Within HSE06 on r2SCAN+rVV10 geometries, a substrate-free Hf0.5Zr0.5O2 film with a thickness of 2 cation layers, cut parallel to the (001) plane of the polar Pca21 crystal (polar axis c, Hf and Zr in alternate planes, 1×2 cell, with 1 × (O²⁻ added on the positive face and O²⁻ taken off on the negative face) per 53 Å² cell, faces named by its polarization as cut) (remark: not checked against measurements; the film left that phase as it relaxed, and what it became depends on the search; the k-mesh can miss a band edge) is found to have an ionisation energy of the positively polarised face of 9.07 eV, an ionization energy of the negative polar surface of 9.07 eV, an electron affinity χ of the positively poled surface of 3.64 eV, an E_ea (negatively polarised face) of 3.64 eV and a computed band gap (counting any surface states) of 5.43 eV.
W_i in baddeleyite-type hafnium oxide (q = -1, S = 1/2, approximately C1 symmetry) was studied in HSE06, where its total spin population on the Hf atoms equals 0.03 electrons, its total spin population on the O atoms equals 0.25 electrons and its total spin population on the W atoms equals 0.72 electrons.
Within HSE06 on r2SCAN geometries, 90° Shockley partials in ZnSe (zinc selenide) [No. 216] (Burgers vector 1/6⟨112⟩, line along ⟨110⟩, glide plane (111), core structure: glide set, unreconstructed, dipole array with cores 19 Å apart) (remark: not checked against measurements) is found to have a total energy per unit length of dislocation line, E_core + E_el + E_SF, Se/Zn core average of 0.515 eV/Å.
Within PBEsol ΔSCF on r2SCAN+rVV10 geometries, a C atom (bonded to 3 H and C; one of 4 alike) of intact adsorbed Hf(NEtMe)4 on dried amorphous SiO2, with strained, exposed Si and 1.4 free OH per nm² (coverage 0.69 per nm²) (remark: its lab check passed, but had no case like this; one small patch, and a learned potential made the glass; the surface is metastable, as it has a lower form; at best metastable, as a reacted form is lower) is found to have a C 1s core-electron binding energy (CEBE) from the adsorbate-free substrate's vacuum level on a scale anchored to one measured line of 290.17 eV.
Within transition-state theory on r2SCAN+rVV10, the reaction SiH3Cl(g) → SiH3* + Cl* (dissociative adsorption) at the two atoms of one dimer (bare Si and bare Si) on otherwise H-covered Si(001)-2×1 (2.36 nm² cell) (remark: this method missed its lab check on barriers) is found to have a log10 of the rate in s⁻¹ per unoccupied site for gas-phase reactant at 1 Torr crossing the barrier at 400 °C of 3.2, a log10 of the rate in s⁻¹ per unoccupied site for gas-phase reactant at 1 Torr crossing the barrier at 600 °C of 3.0, a log10 of the rate in s⁻¹ per unoccupied site for gas-phase reactant at 1 Torr crossing the barrier at 800 °C of 2.8, a log10 of the rate in s⁻¹ per unoccupied site for gas-phase reactant at 1 Torr crossing the barrier at 1000 °C of 2.8, a common logarithm of the rate constant in s⁻¹ for the adsorbed reactant to cross the barrier at 400 °C of 11.3 and a common logarithm of the rate constant in s⁻¹ for the adsorbed reactant to cross the barrier at 600 °C of 11.5.
Within DD-PBE0 on HSE06 geometries, V_Si in zircon-type hafnium silicate (charge +1, spin 3/2, about Cs symmetry, nucleus: O with 1 O at 1.31 Å and 2 Hf at 2.21 to 2.84 Å, 6.54 Å from the atom with the most spin) (remark: this charge is never the stable one; a lower, rearranged state exists; the state is in doubt; the ground state is unsure) is found to have a ¹⁷O hyperfine coupling (A_xx + A_yy + A_zz)/3 of -14.8 MHz, a uniaxial hyperfine constant b of the oxygen-17 nucleus (A∥ = a + 2b) of -30.7 MHz and a Voronoi spin population of the atom of 0.527 electrons.
Within r2SCAN+rVV10, ZrO2 + 3.12 at.% Ca (cation basis), orthorhombic Pbca, antipolar, with 1.56% of O sites empty to balance the dopant charge (epitaxial constraint: polar phase (111), biaxial strain -2%, orientation of lowest energy for this phase, 1 SQS, Zr31CaO63) is found to have a mean net Bader charge of Ca of 1.57 e, a mean net Bader charge of Zr of 2.68 e and a mean net Bader charge of O of -1.34 e.
a freestanding (110)-oriented monoclinic ZrO2 (P21/c) thin film with a thickness of 8 cation layers (1 O adsorbed as peroxide per 39 Å² cell on each surface) was studied in r2SCAN+rVV10 (remark: not checked against measurements), where its deviation of the cation interplanar spacing d_1,2 from its bulk value (planes indexed from the surface, averaged over the two film surfaces) equals -18.1 %, its deviation of the cation interplanar spacing d_2,3 from its bulk value (planes indexed from the surface, averaged over the two film surfaces) equals 7.5 %, its deviation of the cation interplanar spacing d_3,4 from its bulk value (planes indexed from the surface, averaged over the two film surfaces) equals -4.5 % and its deviation of the cation interplanar spacing d_4,5 from its bulk value (planes indexed from the surface, averaged over the two film surfaces) equals 2.8 %.
Within PBE0-D3(BJ)//ωB97X-D3(BJ), gaseous Al(NEt2)3 (name: tris(diethylamido)aluminium) is found to have a vertical IE of 7.18 eV.
Ni⁺ production in the gas phase through e⁻ + NiF → Ni⁺ + F + 2e⁻ was studied in CCSD(T)//ωB97X-D3(BJ) (remark: not checked against measurements), where its thermodynamic threshold (T = 0 K) equals 12.07 eV.
The reaction Ga* + 3 F* + SiCl4(g) → Ga vacancy + GaF2Cl(g) + SiFCl3(g) at a top Ga atom (originally bonded to 3 F and 2 O) on β-Ga2O3(010) slab with a fluorinated surface holding 11.6 F per nm² (1.37 nm² supercell) was studied in HSE06-D3(BJ)//r2SCAN+rVV10 (remark: r2SCAN+rVV10 missed its lab check on which materials etch; the surface is metastable, as it has a lower form), where its energy change of the overall reaction per etched atom equals 3.44 eV.
the isolated neutral He–La diatomic system (state: lowest found, energy reference: free atoms) was studied in scalar-relativistic r2SCAN (remark: not checked against measurements; r2SCAN's free La atom has a configuration that isn't the lowest in CCSD(T)), where its energy relative to the separated atoms at R = 1.2 Å equals 13.92 eV, its energy relative to the separated atoms at R = 1.3 Å equals 9.732 eV, its energy relative to the separated atoms at R = 1.4 Å equals 6.766 eV, its energy relative to the separated atoms at R = 1.5 Å equals 4.661 eV, its energy relative to the separated atoms at R = 1.6 Å equals 3.179 eV and its energy relative to the separated atoms at R = 1.8 Å equals 1.447 eV.
the CCHCHC(CH)CHC adsorbate on Rh(111) was studied in rev-vdW-DF2 (remark: this method missed its lab check), where its E_f (vs. CH4(g), H2(g)) equals 6.98 eV.
Diffusion of interstitial Mg in zircon (ZrSiO4) (path: the lowest for long-range travel along one line, charge +2) was studied in HSE06 (remark: not checked against measurements), where its lowest principal value of the elastic dipole difference, saddle point minus orientation-averaged ground state (positive = expansive) equals -0.6 eV, its intermediate principal value of the saddle-point elastic dipole tensor relative to the orientation-averaged ground state (positive = expansive) equals 2.3 eV and its max. principal value of the migration dipole tensor, transition state minus orientational average of the ground state (> 0 for expansion) equals 3.6 eV.
crystalline InGaZnO4 (R3m) at a substitutional Ge doping level of 3.1×10²¹/cm³ (Ga-site fraction 25%) (crystal with separate Ga and Zn layers, neutral dopants in a periodic supercell, undoped r2SCAN lattice parameters, without SOC) was studied in LAK on r2SCAN geometries (remark: the same calculation in HSE06 missed its lab check), where its optical effective mass along the c axis (undoped host, rigid bands, same electron concentration) equals 0.960 m0 and its optical mass tensor component normal to c for undoped host bands rigidly filled to the same electron density equals 0.555 m0.
chlorine interstitial in melt-quenched amorphous InGaZnO4 (3 K/ps) (site that at charge -1 holds Cl as chloride bridging one Ga cation at 2.47 Å and two Zn cations at 2.79 and 2.81 Å, Fermi energy at the conduction band bottom, half of one Cl2 molecule as reference) was studied in HISS (remark: a learned potential made the glass; not checked against measurements; one site in one model), where its defect formation energy, q = -1 equals -0.64 eV.